| compound | space group | case | functional | remark | substitutional energy [eV] |
|---|---|---|---|---|---|
| orthorhombic Cl5 I1 Ru2 | Amm2, No. 38 | tin replacing ruthenium (Sn(Ru)), 1 in 8 | DFT (PBEsol) | doubtful: it includes the strain energy of another functional's geometry | -0.28 |